Calculated properties

| Formula | Symmetry | System | Functional | Result |
|---|---|---|---|---|
| Cs3OBr | Pm-3m | - | a learned potential, harmonic, on a structure that the potential relaxed and DFT didn't | lowest zone-center optical phonon frequency (MLIP, imaginary shown as negative) -44 1/cm; highest Γ-point phonon frequency without LO-TO splitting (machine-learning potential) 112 1/cm; lowest phonon frequency at cell-doubling wavevectors from a machine-learning potential (negative if imaginary) -28 1/cm; largest imaginary phonon frequency from a machine-learning potential (given as negative, 0 if none) -44 1/cm; maximum phonon frequency (machine-learning potential) 281 1/cm |
| LiMgAs | F-43m | - | a learned potential, harmonic, on a structure that the potential relaxed and DFT didn't | lowest zone-center optical phonon frequency (MLIP, imaginary shown as negative) 254 1/cm; highest Γ-point phonon frequency without LO-TO splitting (machine-learning potential) 331 1/cm; lowest phonon frequency at cell-doubling wavevectors from a machine-learning potential (negative if imaginary) 93 1/cm; largest imaginary phonon frequency from a machine-learning potential (given as negative, 0 if none) 0 1/cm; maximum phonon frequency (machine-learning potential) 416 1/cm; ⟨ωph⟩ (ML potential) 235 1/cm |
| perovskite EuPdH3 | - | element: H | a learned potential, harmonic, on a structure that the potential relaxed and DFT didn't | lowest zone-center optical phonon frequency (MLIP, imaginary shown as negative) 118 1/cm; highest Γ-point phonon frequency without LO-TO splitting (machine-learning potential) 1078 1/cm; lowest phonon frequency at cell-doubling wavevectors from a machine-learning potential (negative if imaginary) -163 1/cm; largest imaginary phonon frequency from a machine-learning potential (given as negative, 0 if none) -163 1/cm; maximum phonon frequency (machine-learning potential) 1101 1/cm |
| Sc2IrIn8 | P4/mmm | - | a learned potential, harmonic, on a structure that the potential relaxed and DFT didn't | lowest zone-center optical phonon frequency (MLIP, imaginary shown as negative) 52 1/cm; highest Γ-point phonon frequency without LO-TO splitting (machine-learning potential) 204 1/cm; lowest phonon frequency at cell-doubling wavevectors from a machine-learning potential (negative if imaginary) 24 1/cm; largest imaginary phonon frequency from a machine-learning potential (given as negative, 0 if none) 0 1/cm; maximum phonon frequency (machine-learning potential) 217 1/cm; ⟨ωph⟩ (ML potential) 120 1/cm |